Relaxed structures from a DFT study of interstitial H near the interface of Al2O3 on 4H-SiC(0001)

They can include metastable forms and reference structures, such as a clean host or a free molecule. Learned potentials proposed many of the starting structures, and made any amorphous part.

A periodic cell (Al50C75H5O81Si75, charge -1), relaxed in r2SCAN:
286
Lattice="11.0974 0 0 -0.4268 11.0892 0 0.2194 0.2714 24.2736" pbc="T T T"
C 8.163 0.79 0.106
C 10.293 3.089 0.247
C 7.295 3.74 0.211
C 4.256 4.432 0.162
C 6.474 6.653 0.222
C 0.428 8.209 0.197
C 5.569 9.616 0.193
C 0.07 0.092 0.283
C 5.16 1.506 0.292
C 2.206 2.3 0.332
C 1.266 5.201 0.325
C 3.42 7.5 0.291
C 8.669 8.925 0.252
C 9.44 5.982 0.42
C 2.581 10.436 0.353
Si 6.468 0.259 0.787
Si 8.59 2.523 0.785
Si 5.587 3.264 0.816
Si 4.728 6.174 0.757
Si 1.686 6.989 0.835
Si 6.88 8.394 0.785
Si 8.984 10.685 0.824
Si 0.422 1.866 0.884
Si 7.717 5.442 0.893
Si 3.918 9.182 0.93
Si 0.865 9.868 0.914
Si 3.497 1.056 0.98
Si 2.62 4.04 0.962
Si 10.678 4.731 1.021
Si 9.899 7.695 0.968
C 6.455 0.293 2.717
C 8.581 2.514 2.727
C 5.587 3.261 2.738
C 4.726 6.216 2.704
C 6.898 8.432 2.711
C 9.021 10.67 2.734
C 3.462 1.052 2.825
C 0.484 1.797 2.774
C 2.602 4.009 2.821
C 7.72 5.464 2.785
C 1.735 6.952 2.756
C 9.868 7.703 2.831
C 3.882 9.191 2.796
C 0.894 9.916 2.791
C 10.707 4.741 2.869
Si 1.747 0.553 3.417
Si 9.854 1.302 3.387
Si 6.876 2.024 3.359
Si 3.901 2.784 3.425
Si 0.896 3.513 3.448
Si 8.987 4.229 3.422
Si 6.006 4.986 3.38
Si 3.034 5.746 3.397
Si 0.046 6.47 3.449
Si 8.15 7.195 3.4
Si 5.178 7.935 3.361
Si 2.174 8.674 3.408
Si 10.28 9.433 3.416
Si 7.307 10.16 3.362
Si 4.335 10.903 3.412
C 1.749 0.55 5.305
C 9.86 1.296 5.291
C 6.869 2.025 5.273
C 3.89 2.774 5.312
C 0.902 3.505 5.328
C 8.997 4.24 5.314
C 6.01 4.989 5.284
C 3.033 5.734 5.298
C 0.047 6.467 5.33
C 8.149 7.203 5.296
C 5.17 7.939 5.272
C 2.177 8.677 5.302
C 10.284 9.432 5.303
C 7.302 10.158 5.269
C 4.317 10.901 5.3
Si 6.451 0.3 5.911
Si 3.46 1.044 5.924
Si 0.47 1.779 5.934
Si 8.568 2.519 5.924
Si 5.602 3.265 5.919
Si 2.61 4.007 5.936
Si 10.71 4.737 5.941
Si 7.718 5.479 5.923
Si 4.741 6.221 5.922
Si 1.754 6.955 5.941
Si 9.856 7.703 5.927
Si 6.871 8.436 5.915
Si 3.89 9.171 5.918
Si 0.898 9.911 5.928
Si 9.002 10.66 5.916
C 6.441 0.295 7.797
C 3.458 1.043 7.807
C 0.474 1.776 7.817
C 8.564 2.519 7.816
C 5.603 3.268 7.809
C 2.61 4.002 7.824
C 10.712 4.734 7.825
C 7.727 5.484 7.808
C 4.741 6.22 7.814
C 1.754 6.946 7.827
C 9.858 7.704 7.804
C 6.866 8.436 7.805
C 3.885 9.172 7.814
C 0.902 9.902 7.811
C 9 10.659 7.801
Si 8.135 0.789 8.44
Si 5.171 1.54 8.428
Si 2.186 2.275 8.449
Si 10.276 3.001 8.439
Si 4.321 4.493 8.45
Si 9.432 5.984 8.448
Si 8.572 8.932 8.44
Si 2.605 10.41 8.448
Si 10.717 11.132 8.435
Si 7.302 3.776 8.466
Si 1.323 5.222 8.465
Si 6.452 6.709 8.457
Si 3.46 7.447 8.456
Si 0.468 8.175 8.45
Si 5.591 9.662 8.459
C 8.114 0.782 10.334
C 5.168 1.55 10.298
C 10.263 2.986 10.319
C 4.319 4.486 10.349
C 9.448 5.999 10.319
C 6.457 6.705 10.344
C 0.476 8.161 10.343
C 8.568 8.938 10.316
C 2.604 10.418 10.347
C 10.721 11.116 10.318
C 2.191 2.278 10.358
C 7.308 3.794 10.388
C 1.32 5.204 10.373
C 3.45 7.442 10.353
C 5.581 9.657 10.364
Si 0.467 1.761 10.905
Si 8.548 2.501 10.907
Si 0.903 9.881 10.949
Si 8.991 10.655 10.914
Si 6.4 0.298 10.98
Si 3.481 1.056 10.955
Si 5.604 3.26 10.955
Si 2.615 4 10.965
Si 10.679 4.726 10.952
Si 7.776 5.544 11.044
Si 4.756 6.22 10.955
Si 1.746 6.921 10.975
Si 9.852 7.722 10.963
Si 6.868 8.425 11.001
Si 3.874 9.164 10.96
H 0.491 1.72 12.38
H 4.727 6.198 12.446
O 10.56 4.659 12.534
O 9.067 10.735 12.546
O 6.185 0.366 12.611
O 3.614 1.126 12.624
O 8.436 2.429 12.566
O 5.57 3.164 12.626
O 2.754 4.006 12.645
O 1.831 6.879 12.636
O 9.747 7.899 12.614
O 6.911 8.298 12.599
O 3.764 9.252 12.607
O 0.892 9.688 12.589
O 7.986 5.72 12.67
Al 4.267 10.824 13.501
Al 3.925 2.83 13.614
Al 8.11 7.437 13.567
Al 9.352 4.105 13.689
Al 2.014 8.485 13.685
Al 10.181 9.438 13.694
Al 9.563 1.049 13.76
Al 6.889 2.34 13.75
Al 2.554 5.411 13.96
O 10.322 2.623 14.164
O 10.511 11.14 14.385
O 7.953 1.017 14.603
O 7.724 3.764 14.581
O 8.71 8.911 14.617
O 2.729 10.152 14.583
O 5.076 1.858 14.651
O 2.889 7.07 14.742
O 2.075 1.74 14.801
O 3.899 4.348 14.769
O 0.477 8.756 14.757
Al 1.131 11.094 14.842
O 1.244 4.572 14.964
Al 0.715 2.825 15.066
O 9.746 5.234 15.066
O 5.211 10.339 15.078
O 7.613 6.828 15.239
Al 7.902 5.134 15.737
Al 6.662 11.161 15.768
Al 0.121 5.512 15.997
Al 3.87 9.578 16.044
Al 8.155 8.387 16.227
Al 4.709 1.433 16.321
Al 4.408 4.399 16.464
Al 2.825 7.148 16.515
O 0.959 6.916 16.607
Al 0.393 8.647 16.591
O 0.632 10.696 16.574
O 11.036 2.4 16.658
O 6.218 4.377 16.706
O 4.54 7.969 16.841
O 2.332 8.883 16.816
O 6.392 1.39 16.863
O 7.369 10.008 16.89
O 3.539 11.087 16.98
O 9.721 8.486 17.137
O 4.022 2.801 17.232
O 8.847 5.046 17.328
O 3.21 5.519 17.308
Al 0.311 0.947 17.58
Al 6.898 2.951 17.645
O 0.321 4.74 17.653
O 7.307 7.445 17.726
Al 10.055 3.563 17.766
Al 1.99 10.462 17.813
O 8.575 2.559 17.959
Al 5.638 7.781 18.223
O 1.93 1.083 18.317
Al 8.651 6.46 18.38
Al 1.832 5.168 18.508
O 0.609 9.11 18.599
O 9.754 11.215 18.572
Al 3.242 2.172 18.732
Al 7.123 10.29 18.673
O 5.548 9.482 18.915
Al 9.928 9.05 18.957
Al 9.138 1.434 19.343
O 10.577 2.64 19.28
O 6.287 3.499 19.277
O 2.275 3.552 19.328
O 2.775 9.997 19.294
O 9.863 7.225 19.405
O 7.412 0.787 19.472
O 4.626 1.253 19.54
O 5.373 6.465 19.527
O 1.744 6.576 19.631
O 8.21 9.288 19.589
Al 4.346 10.538 19.715
O 8.165 5.526 19.795
Al 1.832 8.482 19.804
Al 6.502 5.125 19.967
Al 0.838 2.94 20.346
Al 5.895 2.222 20.483
O 3.389 8.168 20.657
O 1.44 1.221 20.903
O 0.541 4.58 20.934
Al 9.51 6.276 20.94
O 10.206 9.619 20.944
O 9.537 1.02 21.148
Al 4.443 6.921 21.061
Al 10.642 11.294 21.323
Al 1.509 5.968 21.415
Al 8.496 9.178 21.386
O 4.737 3.054 21.485
O 1.386 9.217 21.503
O 4.513 10.341 21.476
O 3.379 5.587 21.636
O 8.343 7.41 21.733
O 7.285 2.358 21.757
O 6.512 5.208 21.794
O -0.035 6.968 21.762
O 5.759 7.888 21.856
H 11.149 2.615 21.957
Al 3.048 9.351 22.05
O 7.244 10.336 21.966
O 9.258 4.72 22.053
Al 8.223 0.928 22.351
Al 2.136 1.133 22.529
Al 7.671 3.975 22.513
Al 0.004 8.599 22.498
Al 5.738 9.59 22.502
Al 3.945 4.123 22.552
Al 10.874 4.074 22.613
Al 6.929 6.803 22.564
O 0.536 0.445 23.063
O 2.653 2.726 23.09
O 3.547 8.077 23.148
O 9.38 9.254 23.114
O 2.725 10.885 23.122
O 1.228 5.179 23.167
H 5.293 1.78 23.471
H 9.727 6.27 23.608

A periodic cell (Al50C75H5O81Si75, charge +1), relaxed in r2SCAN:
286
Lattice="11.0974 0 0 -0.4268 11.0892 0 0.2194 0.2714 24.2736" pbc="T T T"
C 8.136 0.814 0.11
C 0.201 0.082 0.173
C 10.304 3.064 0.219
C 7.299 3.745 0.207
C 4.262 4.422 0.172
C 6.466 6.64 0.217
C 0.434 8.201 0.192
C 5.585 9.615 0.172
C 5.156 1.521 0.307
C 3.422 7.501 0.273
C 8.647 8.903 0.273
H 10.185 10.284 0.293
C 2.642 10.465 0.267
C 2.187 2.31 0.37
C 1.278 5.218 0.369
C 9.448 5.976 0.418
Si 6.431 0.259 0.805
Si 8.584 2.536 0.801
Si 5.594 3.269 0.842
Si 4.722 6.171 0.764
Si 6.857 8.371 0.796
Si 0.431 1.85 0.905
Si 7.718 5.444 0.901
Si 1.697 6.995 0.861
Si 3.936 9.186 0.901
Si 0.983 9.849 0.874
Si 8.739 10.665 0.945
Si 3.483 1.066 0.983
Si 2.621 4.038 1
Si 10.691 4.734 1.05
Si 9.909 7.689 0.988
C 6.449 0.291 2.723
C 8.582 2.519 2.725
C 5.589 3.264 2.746
C 4.722 6.215 2.703
C 6.891 8.431 2.713
C 3.46 1.053 2.823
C 0.471 1.793 2.778
C 2.603 4.015 2.843
C 7.719 5.467 2.785
C 1.738 6.959 2.768
C 9.87 7.7 2.836
C 3.88 9.196 2.773
C 0.904 9.924 2.754
C 9 10.673 2.767
C 10.703 4.735 2.878
Si 1.747 0.554 3.42
Si 9.85 1.315 3.409
Si 6.873 2.027 3.372
Si 3.901 2.785 3.438
Si 8.982 4.235 3.438
Si 6.005 4.99 3.391
Si 3.034 5.75 3.417
Si 8.147 7.196 3.412
Si 5.169 7.935 3.365
Si 2.179 8.679 3.412
Si 10.292 9.428 3.412
Si 7.277 10.15 3.401
Si 4.325 10.903 3.418
Si 0.897 3.509 3.465
Si 0.05 6.47 3.463
C 1.749 0.551 5.302
C 9.858 1.299 5.297
C 6.871 2.026 5.275
C 3.892 2.774 5.316
C 0.901 3.505 5.334
C 8.996 4.242 5.319
C 6.011 4.993 5.287
C 3.034 5.738 5.306
C 0.048 6.468 5.334
C 8.149 7.207 5.299
C 5.167 7.943 5.271
C 2.178 8.684 5.3
C 10.29 9.438 5.294
C 7.298 10.158 5.285
C 4.316 10.902 5.3
Si 6.447 0.304 5.923
Si 3.46 1.046 5.931
Si 0.471 1.781 5.943
Si 8.568 2.521 5.935
Si 5.603 3.268 5.926
Si 2.612 4.009 5.943
Si 7.718 5.483 5.931
Si 4.741 6.225 5.93
Si 1.756 6.96 5.949
Si 9.858 7.707 5.932
Si 6.867 8.434 5.927
Si 3.889 9.175 5.927
Si 0.901 9.915 5.934
Si 9.004 10.661 5.925
Si 10.71 4.739 5.951
C 6.442 0.298 7.802
C 3.46 1.046 7.809
C 0.476 1.778 7.821
C 8.568 2.521 7.818
C 5.607 3.272 7.809
C 2.612 4.004 7.824
C 10.713 4.738 7.828
C 7.73 5.49 7.809
C 4.744 6.226 7.816
C 1.756 6.953 7.829
C 9.86 7.71 7.805
C 6.866 8.438 7.81
C 3.885 9.176 7.818
C 0.905 9.907 7.814
C 9.003 10.661 7.804
Si 8.137 0.792 8.445
Si 5.173 1.543 8.431
Si 10.28 3.005 8.444
Si 4.324 4.499 8.447
Si 8.573 8.934 8.446
Si 10.72 11.135 8.44
Si 2.189 2.278 8.453
Si 7.308 3.78 8.463
Si 1.327 5.226 8.464
Si 9.435 5.989 8.45
Si 6.455 6.711 8.464
Si 3.462 7.452 8.461
Si 0.47 8.18 8.456
Si 5.592 9.664 8.465
Si 2.607 10.415 8.456
C 8.117 0.786 10.338
C 5.174 1.555 10.3
C 10.269 2.991 10.323
C 4.325 4.492 10.34
C 9.454 6.005 10.32
C 6.462 6.707 10.349
C 0.48 8.168 10.348
C 8.57 8.942 10.321
C 10.725 11.12 10.321
C 2.196 2.283 10.36
C 7.319 3.801 10.376
C 1.326 5.208 10.366
C 3.453 7.446 10.356
C 5.582 9.659 10.369
C 2.607 10.426 10.358
Si 0.473 1.765 10.91
Si 8.552 2.507 10.904
Si 5.619 3.271 10.93
Si 10.688 4.732 10.95
Si 8.995 10.66 10.915
Si 6.403 0.299 10.983
Si 3.486 1.068 10.963
Si 2.622 4.006 10.953
Si 7.784 5.545 11.043
Si 4.76 6.222 10.956
Si 1.749 6.923 10.97
Si 9.855 7.726 10.966
Si 6.87 8.427 11.006
Si 3.874 9.168 10.963
Si 0.905 9.887 10.956
H 0.504 1.717 12.384
H 4.725 6.195 12.447
O 10.584 4.678 12.533
O 9.075 10.742 12.548
O 6.184 0.353 12.615
O 3.631 1.156 12.64
O 8.434 2.449 12.565
O 5.607 3.199 12.6
O 2.772 4.019 12.633
O 1.833 6.875 12.634
O 9.747 7.903 12.619
O 6.908 8.294 12.605
O 3.752 9.258 12.617
O 0.889 9.694 12.601
O 8.004 5.708 12.675
Al 4.254 10.834 13.48
Al 4.01 2.907 13.566
Al 8.115 7.438 13.562
Al 9.354 4.123 13.664
Al 2.016 8.493 13.673
Al 10.172 9.445 13.691
Al 9.571 1.059 13.753
Al 6.906 2.367 13.754
Al 2.558 5.437 13.925
O 10.329 2.637 14.137
O 10.494 11.135 14.409
O 7.968 1.037 14.608
O 5.143 1.952 14.636
O 7.738 3.778 14.595
O 8.701 8.924 14.618
O 2.722 10.158 14.603
O 3.939 4.406 14.725
O 2.886 7.1 14.725
O 0.475 8.752 14.768
O 2.047 1.709 14.874
Al 1.111 11.083 14.857
Al 0.711 2.825 15.05
O 1.269 4.572 14.957
O 9.76 5.246 15.058
O 5.165 10.464 15.134
O 7.621 6.835 15.245
Al 7.936 5.147 15.729
Al 6.696 11.184 15.778
Al 0.141 5.512 15.97
Al 3.835 9.624 16.061
Al 4.749 1.388 16.246
Al 8.153 8.393 16.218
Al 4.449 4.411 16.409
Al 2.855 7.175 16.481
O 10.964 2.401 16.632
O 0.989 6.899 16.639
Al 0.388 8.627 16.587
O 0.6 10.681 16.604
O 6.238 4.401 16.755
O 4.544 8.015 16.818
O 6.407 1.385 16.896
O 2.322 8.893 16.852
O 7.383 10.025 16.905
O 3.487 11.128 17.029
O 4.065 2.791 17.129
O 9.716 8.469 17.143
O 8.873 5.064 17.325
O 3.265 5.55 17.26
Al 0.245 0.946 17.538
O 0.339 4.718 17.629
Al 6.857 2.958 17.676
Al 10.035 3.579 17.74
O 7.305 7.461 17.725
Al 1.933 10.457 17.848
O 8.533 2.618 18.071
Al 5.636 7.785 18.196
O 1.853 1.119 18.354
Al 1.876 5.194 18.389
Al 8.649 6.479 18.359
Al 3.284 2.135 18.565
O 0.586 9.083 18.623
O 9.688 11.234 18.556
Al 7.131 10.319 18.684
Al 9.905 9.069 18.944
O 5.557 9.486 18.89
O 10.619 2.645 19.243
O 2.385 3.582 19.184
O 2.703 10.011 19.349
Al 9.16 1.474 19.389
O 6.176 3.464 19.352
O 9.826 7.25 19.421
O 4.605 1.202 19.471
O 5.366 6.459 19.505
O 7.381 0.817 19.567
O 8.215 9.325 19.62
O 1.696 6.449 19.674
Al 4.317 10.485 19.653
O 8.139 5.529 19.78
Al 1.796 8.426 19.817
Al 6.481 5.119 19.932
Al 1.021 2.856 20.081
Al 5.925 2.053 20.442
O 3.394 8.129 20.595
Al 9.439 6.297 20.922
O 1.546 1.374 20.985
Al 4.437 6.886 21.042
O 10.23 9.698 21.005
O 9.634 1.155 21.208
O 0.691 4.181 21.182
Al 11.19 0.279 21.44
Al 1.516 5.813 21.412
Al 8.527 9.205 21.409
O 4.528 10.333 21.421
O 1.389 9.099 21.514
O 4.425 2.56 21.607
O 3.425 5.474 21.599
O 11.033 6.848 21.73
O 7.209 2.348 21.792
O 6.453 5.156 21.778
O 8.316 7.421 21.75
O 5.741 7.881 21.84
O 9.257 4.696 22.02
Al 3.05 9.33 22.017
O 7.271 10.366 21.97
Al 2.981 1.441 22.111
Al 8.253 0.948 22.35
Al 7.66 3.968 22.511
Al 0.006 8.523 22.491
Al 5.756 9.596 22.473
Al 3.932 4.063 22.609
Al 6.893 6.791 22.561
Al 10.852 4.192 22.721
O 2.79 10.958 23.029
O 0.535 0.533 23.086
O 3.533 8.05 23.122
O 2.591 2.809 23.175
O 1.226 5.249 23.215
O 9.373 9.236 23.152
H 5.349 1.782 23.487
H 9.721 6.288 23.604

A periodic cell (Al50C75H5O81Si75, charge +1), relaxed in r2SCAN:
286
Lattice="11.0974 0 0 -0.4268 11.0892 0 0.2194 0.2714 24.2736" pbc="T T T"
C 8.164 0.762 0.127
C 0.104 0.13 0.194
C 10.333 3.066 0.213
C 7.313 3.725 0.202
C 4.289 4.438 0.164
C 6.47 6.632 0.215
C 0.409 8.208 0.203
C 8.646 8.85 0.243
C 5.559 9.612 0.178
H 10.247 0.707 0.34
C 5.169 1.506 0.307
C 3.413 7.51 0.278
C 2.551 10.484 0.276
C 2.261 2.358 0.355
C 1.286 5.235 0.37
C 9.449 5.957 0.417
Si 6.451 0.246 0.809
Si 8.596 2.513 0.801
Si 5.604 3.261 0.839
Si 4.728 6.183 0.764
Si 6.847 8.363 0.794
Si 0.542 1.928 0.884
Si 7.721 5.431 0.898
Si 1.689 7.014 0.867
Si 3.896 9.2 0.908
Si 0.855 9.87 0.904
Si 8.834 10.556 0.917
Si 3.493 1.068 0.983
Si 2.654 4.075 0.996
Si 10.701 4.737 1.049
Si 9.902 7.666 0.989
C 6.457 0.284 2.724
C 8.592 2.509 2.721
C 5.596 3.259 2.743
C 4.725 6.216 2.703
C 6.891 8.424 2.712
C 3.466 1.051 2.823
C 0.49 1.79 2.756
C 2.613 4.018 2.84
C 7.723 5.458 2.782
C 1.738 6.96 2.772
C 9.868 7.69 2.839
C 3.876 9.197 2.779
C 0.897 9.919 2.774
C 9.011 10.646 2.757
C 10.709 4.729 2.877
Si 1.755 0.549 3.421
Si 9.861 1.298 3.388
Si 6.881 2.018 3.369
Si 3.907 2.783 3.436
Si 8.988 4.226 3.435
Si 6.008 4.986 3.389
Si 3.038 5.753 3.419
Si 8.147 7.188 3.411
Si 5.169 7.935 3.365
Si 2.177 8.679 3.417
Si 10.291 9.416 3.429
Si 7.287 10.144 3.395
Si 4.331 10.9 3.42
Si 0.907 3.509 3.461
Si 0.052 6.466 3.465
C 1.753 0.547 5.302
C 9.867 1.29 5.282
C 6.876 2.021 5.272
C 3.896 2.77 5.315
C 0.906 3.5 5.33
C 9 4.236 5.315
C 6.013 4.988 5.285
C 3.037 5.735 5.308
C 0.05 6.462 5.335
C 8.15 7.201 5.299
C 5.169 7.94 5.271
C 2.18 8.68 5.304
C 10.291 9.428 5.305
C 7.302 10.152 5.282
C 4.32 10.899 5.301
Si 6.452 0.298 5.921
Si 3.465 1.042 5.931
Si 0.476 1.775 5.94
Si 8.575 2.514 5.929
Si 5.607 3.263 5.924
Si 2.616 4.005 5.942
Si 10.713 4.733 5.95
Si 7.721 5.477 5.93
Si 4.745 6.222 5.93
Si 9.859 7.699 5.936
Si 6.87 8.43 5.926
Si 3.892 9.171 5.929
Si 0.904 9.91 5.938
Si 9.007 10.655 5.924
Si 1.758 6.957 5.951
C 6.445 0.294 7.801
C 3.463 1.042 7.809
C 0.479 1.773 7.818
C 8.572 2.514 7.814
C 5.611 3.266 7.807
C 2.615 4 7.823
C 10.716 4.732 7.827
C 7.734 5.484 7.808
C 4.747 6.222 7.816
C 1.758 6.948 7.83
C 9.862 7.704 7.808
C 6.869 8.433 7.81
C 3.888 9.172 7.819
C 0.907 9.903 7.816
C 9.006 10.657 7.803
Si 8.14 0.787 8.444
Si 5.176 1.538 8.431
Si 10.283 2.999 8.443
Si 4.327 4.494 8.446
Si 8.576 8.93 8.445
Si 10.722 11.131 8.441
Si 2.191 2.274 8.452
Si 7.312 3.775 8.46
Si 1.329 5.222 8.464
Si 9.438 5.984 8.451
Si 6.458 6.706 8.464
Si 3.465 7.447 8.462
Si 0.473 8.175 8.457
Si 5.595 9.66 8.466
Si 2.61 10.411 8.458
C 8.119 0.781 10.337
C 5.176 1.551 10.3
C 10.271 2.986 10.322
C 4.327 4.487 10.339
C 9.456 6 10.32
C 6.465 6.702 10.348
C 0.482 8.163 10.349
C 8.572 8.937 10.321
C 10.726 11.117 10.322
C 2.197 2.279 10.359
C 7.322 3.795 10.374
C 1.329 5.204 10.366
C 3.455 7.442 10.358
C 5.584 9.654 10.369
C 2.609 10.422 10.36
Si 0.474 1.761 10.91
Si 8.554 2.502 10.904
Si 5.621 3.266 10.928
Si 10.691 4.727 10.949
Si 8.996 10.656 10.915
Si 6.405 0.294 10.984
Si 3.488 1.065 10.964
Si 2.624 4.002 10.953
Si 7.786 5.54 11.042
Si 4.762 6.218 10.956
Si 1.75 6.919 10.971
Si 9.857 7.722 10.967
Si 6.872 8.422 11.005
Si 3.876 9.164 10.965
Si 0.906 9.883 10.957
H 0.504 1.715 12.385
H 4.728 6.189 12.447
O 10.588 4.671 12.533
O 9.075 10.739 12.549
O 6.183 0.349 12.615
O 3.632 1.154 12.641
O 8.436 2.444 12.565
O 5.609 3.197 12.599
O 2.773 4.017 12.633
O 1.831 6.871 12.635
O 9.747 7.9 12.62
O 6.909 8.289 12.604
O 3.754 9.255 12.617
O 0.888 9.69 12.602
O 8.007 5.701 12.674
Al 4.251 10.831 13.479
Al 4.013 2.908 13.565
Al 8.116 7.434 13.562
Al 9.356 4.122 13.663
Al 2.01 8.489 13.676
Al 10.169 9.443 13.693
Al 9.569 1.058 13.753
Al 6.906 2.366 13.754
Al 2.554 5.433 13.926
O 10.326 2.635 14.142
O 10.49 11.134 14.41
O 7.966 1.035 14.608
O 5.144 1.955 14.638
O 7.738 3.775 14.594
O 8.699 8.921 14.618
O 2.718 10.154 14.603
O 3.936 4.405 14.726
O 2.88 7.096 14.728
O 0.471 8.755 14.772
O 2.043 1.703 14.879
Al 1.106 11.078 14.862
O 1.267 4.568 14.96
Al 0.709 2.821 15.056
O 9.76 5.249 15.053
O 5.157 10.467 15.137
O 7.618 6.832 15.242
Al 7.936 5.145 15.724
Al 6.691 11.183 15.777
Al 0.137 5.509 15.973
Al 3.827 9.623 16.063
Al 4.745 1.386 16.246
Al 8.15 8.39 16.217
Al 4.444 4.408 16.41
Al 2.847 7.172 16.484
O 10.964 2.398 16.64
O 0.982 6.897 16.639
Al 0.38 8.624 16.593
O 0.595 10.684 16.61
O 6.234 4.397 16.753
O 4.538 8.013 16.817
O 6.403 1.382 16.899
O 2.316 8.892 16.854
O 7.373 10.021 16.903
O 3.477 11.13 17.03
O 4.058 2.787 17.13
O 9.709 8.469 17.146
O 8.873 5.056 17.319
O 3.26 5.546 17.265
Al 0.239 0.943 17.547
O 0.337 4.715 17.634
Al 6.858 2.957 17.672
Al 10.034 3.575 17.747
O 7.299 7.45 17.719
Al 1.926 10.454 17.85
O 8.532 2.613 18.077
Al 5.633 7.783 18.192
O 1.843 1.113 18.378
Al 1.873 5.187 18.396
Al 8.641 6.468 18.355
Al 3.28 2.13 18.567
O 0.578 9.078 18.622
O 9.679 11.235 18.564
Al 7.12 10.318 18.68
O 5.546 9.483 18.891
Al 9.897 9.062 18.957
O 2.382 3.574 19.195
O 10.617 2.644 19.256
O 6.175 3.456 19.346
Al 9.158 1.473 19.399
O 9.821 7.237 19.414
O 2.692 10.008 19.352
O 4.599 1.195 19.476
O 5.363 6.458 19.503
O 7.375 0.814 19.571
O 8.192 9.309 19.606
O 1.694 6.448 19.675
Al 4.306 10.477 19.659
O 8.136 5.506 19.77
Al 1.782 8.427 19.821
Al 6.475 5.111 19.928
Al 1.018 2.851 20.099
Al 5.943 2.039 20.431
O 3.376 8.133 20.607
Al 9.435 6.287 20.915
O 1.53 1.379 21.04
Al 4.428 6.892 21.031
O 10.203 9.677 20.971
O 9.637 1.146 21.221
O 0.692 4.189 21.186
Al 11.182 0.247 21.435
Al 1.516 5.823 21.415
Al 8.502 9.176 21.395
O 4.509 10.336 21.43
O 1.367 9.112 21.512
O 4.454 2.566 21.597
O 3.43 5.478 21.594
O 11.024 6.85 21.735
O 8.28 7.39 21.711
O 7.22 2.331 21.793
O 6.441 5.135 21.777
O 5.721 7.874 21.85
O 9.254 4.69 22.016
Al 3.025 9.34 22.029
O 7.258 10.348 21.969
Al 3.024 1.45 22.099
Al 8.254 0.925 22.362
Al 7.663 3.953 22.505
Al -0.015 8.542 22.503
Al 5.737 9.591 22.48
Al 3.971 4.078 22.596
Al 6.876 6.776 22.557
Al 10.852 4.219 22.721
O 2.769 10.975 23.035
O 3.514 8.063 23.13
O 9.339 9.145 23.123
O 0.036 11.325 23.105
O 2.635 2.825 23.163
O 1.235 5.262 23.218
H 5.363 1.766 23.487
H 9.723 6.286 23.603
